First-principles data

crystal  space group  system  theory  remark  result
Cd₂BaCs₂Te₄  C2/m, No. 12  (010) surface plane, d_slab = 7.1 Å  HSE12  -  calculated smallest direct gap 1.248 eV
Au₈Pd₄Ca  C2/m, No. 12  -  mBEEF  -  density of electronic states g(E) within roughly 0.4 eV on either side of the Fermi level 0.395 states/eV per atom
MgSrGe₃  Cmcm, No. 63  (001) surface plane, d_slab = 8.1 Å  HSEsol  doubtful  workfunction 4.00 eV
NbS (niobium monosulfide)  P3̄m1, No. 164  Cd-for-Nb substitution, sublattice concentration 1/18  r²SCAN+SOC  -  density of electronic states g(E) within roughly 0.4 eV on either side of the Fermi level 0.551 states/eV per atom
SnCuPd₄  C2/m, No. 12  (010) surface plane, d_slab = 4.3 Å  AM05  -  workfunction 4.51 eV
VTi₇Si₈  Pmmm, No. 47  Hf-for-Ti substitution (site 5 of 5), Hf doping level: 7.14%  r2SCAN  -  a 4.180 Å; b lattice parameter 7.246 Å; cell length c 7.590 Å; avg. dopant–NN distance (12 neighbors) 2.815 Å; atomic volume change ΔΩ/Ω0 1.493 %
Cd2HgS2Te  I-4m2  (100) surface, 6.5 Å film  HSE06  -  mean nearest-neighbor separation 2.556 Å; z_max − z_min of the slab's atomic positions 5.008 Å; min. internuclear distance 2.492 Å
Sb₂SnSe₅  P1, No. 1  -  r²SCAN+D3(BJ)  -  ΔEf -0.24 eV per atom
brannerite (Ti₂UO₆)  -  (110) surface plane, d_slab = 6.8 Å  PBEsol  -  mean nearest-neighbor separation 1.888 Å; z_max − z_min of the slab's atomic positions 5.861 Å; min. internuclear distance 1.799 Å
MgGeF₄  P1, No. 1  -  HSE06  doubtful  orientationally averaged effective hole mass (harmonic average) 2.949 m₀
RuVNb₄  P4/mmm, No. 123  (110) surface plane, d_slab = 11.2 Å  BEEF-vdW  -  workfunction 4.50 eV
MgAg8In2  C2/m  (100) surface, 21.5 Å film  LDA  -  density of electronic states g(E) within roughly 0.2 eV on either side of the Fermi level 0.303 states/eV per atom
CuNi₄Pt₅  P4/mmm, No. 123  (110) surface plane, d_slab = 7.6 Å  EAM (force field)  -  surface energy σ 2.48 J/m2
TiSi2-type Al₂Ru  -  (001) surface plane, d_slab = 4.4 Å  TASK  doubtful  workfunction 4.28 eV
CdSiPAs  I2₁2₁2₁, No. 24  -  r2SCAN  -  bulk modulus B0 76 GPa
PtCo₄Ru₂GeSi₄  I4mm, No. 107  -  PBEsol  -  theoretical density 9.637 g/cm3; mean nearest-neighbor separation 2.411 Å; a 3.947 Å; cell length c 18.09 Å; avg. distance from Ge to its 14 NNs 2.797 Å; avg. distance from Pt to its 14 NNs 2.790 Å
AlGa₂Pd₄Sc  R3̄m, No. 166  (101̄0) surface plane, d_slab = 6.3 Å  HSE06  -  workfunction 3.90 eV
Ba2UMnO6  Fm-3m  neutral U-on-Mn antisite, 40-atom cell  HSE06  doubtful  calculated max. energy gap near EF 1.071 eV
triclinic CaGe₂O₅  -  Ti-for-Ge substitution (site 2 of 3), sublattice concentration 1/12  r²SCAN+rVV10  -  ΔE_sub -4.60 eV
GaAu₂Sr₅  Fmmm, No. 69  Hg-for-Ga substitution, sublattice concentration 1/4  HSE06  -  density of electronic states g(E) within roughly 0.4 eV on either side of the Fermi level 0.607 states/eV per atom
Al₂YLa  P4/mmm, No. 123  (110) surface plane, d_slab = 10.3 Å  HSE06  doubtful: it includes the strain energy of another functional's geometry  surface energy σ 1.03 J/m2
Fe₄ZrHf₃  P4/mmm, No. 123  -  HSE06  doubtful: it includes the strain energy of another functional's geometry  ΔEf 0.12 eV per atom
IrRuS₄  P2₁/c, No. 14  -  PBEsol  -  bulk modulus B0 191 GPa
Au₃Pd₃Mg  P6₃/m, No. 176  (101̄1) surface plane, d_slab = 7.6 Å  HSE06  doubtful: it includes the strain energy of another functional's geometry  surface energy σ 1.35 J/m2
Ti₄Pb₃SrO₁₂  Amm2, No. 38  -  HSE06  -  calculated max. energy gap near EF 3.220 eV; calculated occupied-unoccupied gap 3.220 eV
Ag₂HgI₄ (silver tetraiodomercurate)  I4̄2m, No. 121  (101) surface plane, d_slab = 5.7 Å  r2SCAN  -  surface energy σ 0.10 J/m2
AlRu₃Sc₂  Cmmm, No. 65  -  r2SCAN  -  a 4.359 Å; b lattice parameter 13.24 Å; cell length c 3.174 Å; theoretical density 7.617 g/cm3; mean nearest-neighbor separation 2.663 Å; min. internuclear distance 2.650 Å
ZnCuF₅  C2/c, No. 15  O-for-F substitution (site 1 of 3), sublattice concentration 1/20  HSE06  not the ground state  calculated occupied-unoccupied gap 2.257 eV; total spin magnetic moment of the cell 9 μ_B; maximum atom-resolved spin moment 1.328 μ_B
full-Heusler AlCo₂Mn  -  Be-for-Co substitution, sublattice concentration 1/16  PBEsol  -  density of electronic states g(E) within roughly 0.4 eV on either side of the Fermi level 0.638 states/eV per atom; DOS spin polarization near EF 64.86 %; total spin magnetic moment of the cell 31.02 μ_B; maximum atom-resolved spin moment 2.591 μ_B
Be4Sn4P4BiSb3  P1  -  AM05  doubtful: it includes the strain energy of another functional's geometry  formation energy referenced to the Cc phases of BeSnPBi and BeSnPSb 1.098 meV per atom
Cd3Zn3S4Te2  P3m1  Sb substituting for Te (site 2 of 2), 1 in 8  HSE06  doubtful  calculated max. energy gap near EF 0.695 eV; total spin magnetic moment of the cell 0.000 μ_B; maximum atom-resolved spin moment 0.000 μ_B
AgCu5  Cmmm  (010) surface, 10.9 Å film  HSE06  -  workfunction 4.38 eV